[harmonic transition-state theory on r²SCAN+rVV10//rev-vdW-DF2] the reaction AlCl2* → AlCl* + Cl* on Al/Ni-terminated NiAl(110) (remark: the same calculation in rev-vdW-DF2 missed its lab check on barriers; the saddle has no imaginary mode on a rigid slab): log10 k_fwd (s⁻¹) at 200 °C = 8.1, log10 k_fwd (s⁻¹) at 300 °C = 8.8, log10 k_fwd (s⁻¹) at 400 °C = 9.4, log10 of the reverse rate constant in s⁻¹ at 300 °C, per site at unit coverages = 11.7
[ωB97X-D3(BJ)] ligand redistribution MoO2Br2(g) + AlCl3(g) → MoO2BrCl(g) + AlBrCl2(g): Mo–Br bond distance (reacting bond, first reactant) = 2.38 Å, Mayer bond index for the Mo-Br bond that reacts in the first reactant = 1.03, atomic charge of Mo in the first reactant from Hirshfeld population analysis = 0.83 e, reacting Al-Cl bond distance in reactant 2 = 2.07 Å, Mayer bond index for the Al-Cl bond that reacts in the second reactant = 1.27, Hirshfeld atomic charge q(Al) in the second reactant = 0.54 e
[r²SCAN ΔSCF] bixbyite In2O3 (Ia-3), Ga on In's site next to interstitial F, charge -1, on the In site with 6 O at 2.18 Å, atom: Ga with 6 O at 1.92 to 2.08 Å, part of the defect (remark: such values missed their lab check, which had only other elements): Ga 2p core-level shift with respect to Ga_In in the 0 charge state = -0.45 eV, Ga 2p initial-state CLS vs. Ga_In (q = 0) = -0.46 eV, final-state component of the Ga 2p CLS (vs. Ga_In with q = 0) = 0.01 eV
[r²SCAN] interstitial Cl in a non-crystalline In-Ga-Zn mixed oxide (In:Ga:Zn = 2:2:1 by moles of metal), charge -1, as a chloride ion, with Cl bonded to Zn at 2.40 Å, In at 2.54 Å (remark: a learned potential made the glass): maximum harmonic wavenumber ν̃_max of the defect atoms, host held fixed = 266 cm-1, AIM charge q(Cl) of that atom = -0.68 e